Computed values

Task: estimate the r²SCAN+rVV10 result for a shorted capacitor of polar (Pca21) Hf0.5Zr0.5O2 (001) between Ta-ended TaN(111) electrodes (8 cation planes thick, ordered alloy, rock-salt TaN strained to fit the film, abrupt single-domain model, polarization counted from cubic fluorite, with 1/2 O added and 1/2 H added for each outermost cation at its top interface, polarized toward the top interface, at the interface that the polarization points away from) (remark: not checked against measurements; an electrode reconstructed).
Answer: d(outermost film cations–first electrode plane) 2.81 Å, electrode rumpling (first atomic layer) 0.10 Å, QTAIM charge per unit area on the closer half of the electrode 5.13 e/nm², mean O Bader charge (outermost O sites of the film) -1.35 e and maximum height of the film's O atoms above its outermost cation plane 1.57 Å

Task: estimate the optB88-vdW on rev-vdW-DF2 geometries result for an ordered monolayer of the thiol C12H10S (R-SH → RS* + ½ H2, R = biphenyl-4-yl) on bare Rh(111) (3.22 molecules per nm², 1 per cell) (remark: not checked against measurements).
Answer: SAM formation energy per molecule vs the unfunctionalized surface and gas-phase precursor (negative if exothermic) -2.80 eV